Simulation summary

rhombohedral Co₂FeY [R3̄m] by r²SCAN+SOC → magnetic anisotropy constant -0.50 MJ/m³, magnetic anisotropy energy -0.062 meV per magnetic atom
tetragonal Mn₅MoV₄ [P4/mmm] by r²SCAN+SOC → magnetic anisotropy constant 0.063 MJ/m³, magnetic anisotropy energy 0.0058 meV per magnetic atom, magnetic anisotropy field 0.74 T, magnetic hardness parameter 1.31, bound on the energy product 9 kJ/m³
orthorhombic FeIr₂ [Cmcm] by r²SCAN+SOC → magnetic anisotropy constant 1.74 MJ/m³, magnetic anisotropy energy 0.44 meV per magnetic atom
tetragonal FeMgRh₂ [P4/mmm] by r²SCAN+SOC → magnetic anisotropy constant -0.43 MJ/m³, magnetic anisotropy energy -0.15 meV per magnetic atom
tetragonal Cr₂MoSi [P4₂/mmc] by r²SCAN+SOC → magnetic anisotropy constant 0.29 MJ/m³, magnetic anisotropy energy 0.047 meV per magnetic atom
trigonal Cu₂Rh [P3̄m1] by r²SCAN+SOC → magnetic anisotropy constant -0.71 MJ/m³, magnetic anisotropy energy -0.17 meV per magnetic atom
tetragonal CrIrRh₂ [P4/mmm] by r²SCAN+SOC → magnetic anisotropy constant -2.01 MJ/m³, magnetic anisotropy energy -0.69 meV per magnetic atom
orthorhombic Pd₃Rh₃V₂ [Pmmm] by r²SCAN+SOC → magnetic anisotropy constant 0.20 MJ/m³, magnetic anisotropy energy 0.046 meV per magnetic atom